* Sr3MgCoO6 in C2/c, no. 15: r²SCAN+U magnetic moment at the Co site 1.06 μ_B
* Rb2P3 in Fmmm, no. 69: r²SCAN+rVV10 VB1–VB2 splitting 0.73 eV
* ZrNi4Cu in F-43m, no. 216: r²SCAN real part of the dielectric function at 633 nm -14, imaginary permittivity ε″ at 633 nm 24
* Li4MnI6F in F-43m: r²SCAN+U+rVV10 Mn spin moment magnitude (with SOC) 4.38 μ_B, total spin moment M_spin with spin–orbit coupling (SOC) 4.14 μB per formula unit
* CaRh2GaSn in P4/nmm: r²SCAN ħω_p (intraband, unscreened) 4.09 eV, minimum unscreened plasma energy over polarizations 3.18 eV, energy of the lowest plasmon mode 12.46 eV, −ε_1/ε_2 at 633 nm 0.19, solar-weighted absorptance of an optically thick sample 38 %, light transmittance τ_v of a 10 nm layer 29 %
* Pd19Ge12 in C2, no. 5: r²SCAN heat of formation -0.42 eV atom⁻¹
* Ta4Cr9 in R-3m, no. 166: r²SCAN (remark: metallic, and in good metals electrons carry most of the heat) Pugh's ratio B/G 2.38, longitudinal acoustic velocity 5.57 km s⁻¹, shear sound velocity 2.89 km s⁻¹, average sound velocity 3.24 km s⁻¹, θ_Debye 403 K, minimum lattice thermal conductivity κ_min 1.1 W m⁻¹ K⁻¹
* Y3Au4Si4 in Immm: r²SCAN partial DOS of Y 4d states at E_F per eV and Y atom 0.34, partial DOS of Au 5d states at E_F per eV and Au atom 0.067, partial DOS of Si 3p states at E_F per eV and Si atom 0.14